First-principles data

PET-OMat-S (machine-learned potential) run on ordered Ga₁.₅Al₀.₅NP [R3m] finished: K0 = 99 GPa
r²SCAN+SOC run on Rh₄SbSn₃ [Pm], neutral B in an interstitial position, 32-atom host supercell, chemical potentials taken from the elemental phases (remark: doubtful: it includes the strain energy of another functional's geometry) finished: formation enthalpy = 0.67 eV
BEEF-vdW run on AlLa₃Zn₂ [P4/mmm] finished: D(E) averaged from about 0.2 eV below to about 0.2 eV above EF = 1.090 states/eV per atom
HSE06 run on MoP₃TaW [R3], Ta-site vanadium, sublattice concentration 1/4 finished: D(E) averaged from about 0.4 eV below to about 0.4 eV above EF = 0.377 states/eV per atom
HSEsol run on Ga₈MgPd₆, thin (10-11)-oriented layer, ca. 12 Å thick, in the ordered crystal's own setting, outermost Ga sites occupied by In finished: D(E) averaged from about 0.2 eV below to about 0.2 eV above EF = 0.239 states/eV per atom
r²SCAN+D3(BJ) run on WMo3Se4Te4 [Cm], sheet, 2 layers finished: cleavage energy Ecl = 0.52 J/m^2
r2SCAN run on CdP₂Pb [I-42d] finished: heat of formation = 0.02 eV/atom
r2SCAN run on AgBaScSe₃ [P2₁/m] finished: heat of formation = -1.69 eV/atom
PBEsol run on AgCo₂Ni [I4/mmm], (100) facet, film thickness 3.6 Å finished: specific surface energy = 1.75 J/m^2
r²SCAN+SOC run on CuLa₃Pd₈ [Cm], neutral La vacancy defect (next to 4 La and 12 Pd), 36-atom host supercell, chemical potentials taken from the elemental phases (remark: doubtful: it includes the strain energy of another functional's geometry) finished: formation enthalpy = 2.57 eV
PBEsol run on L12 Pt₃Ti, Pt-site Fe, sublattice concentration 1/24 finished: D(E) averaged from about 0.4 eV below to about 0.4 eV above EF = 0.567 states/eV per atom, spin polarization around the Fermi energy = -17.79 %, maximum site-projected spin moment = 1.593 Bohr magnetons
r2SCAN run on thortveitite (Sc2Si2O7) [C2/m], H substituting for O (site 3 of 3), 1 in 21 finished: total spin magnetic moment of the cell = 1 Bohr magnetons, maximum site-projected spin moment = 0.280 Bohr magnetons
r2SCAN run on Ba₂LaO₈RuSrZn [Amm2] finished: calculated band gap Eg = 1.31 eV
r²SCAN+D4 run on CuZnP2O7 [C2], neutral Cu-on-P antisite, 33-atom cell finished: total spin magnetic moment of the cell = 5 Bohr magnetons, maximum site-projected spin moment = 0.982 Bohr magnetons
r2SCAN run on ordered Zr₀.₅Ti₀.₅Si₂ [P-1], (010) facet, film thickness 15.1 Å finished: D(E) averaged from about 0.2 eV below to about 0.2 eV above EF = 0.348 states/eV per atom
AM05 run on Nb5W4 [I4/mmm], Hf substituting for Nb (8-fold site), 1 in 15 finished: D(E) averaged from about 0.4 eV below to about 0.4 eV above EF = 0.852 states/eV per atom